When a Bi dopant on a Te site in WMoS3Te (space group P3m1) (1 in 4) is calculated with DFT (PBE) (remark: doubtful: it includes the strain energy of another functional's geometry), the substitutional energy is 1.20 eV.
When the (110) surface of TaTe4 (space group P4/mcc) (9.2 Å film) is calculated with DFT (PBEsol), the mean nearest-neighbour distance is 2.832 angstrom, the slab thickness d between the centres of the outermost atoms is 8.373 angstrom and the min. internuclear distance is 2.826 angstrom.
We ran PBE+D3(BJ) on a 2D sheet of TaSTe (space group R3m) (1 layer) (remark: doubtful) and found that its work function is 4.79 eV.
We ran r2SCAN meta-GGA on InGaSc2O6 (space group Cm) (remark: doubtful: it includes the strain energy of another functional's geometry) and found that its E_f is -2.84 eV atom⁻¹.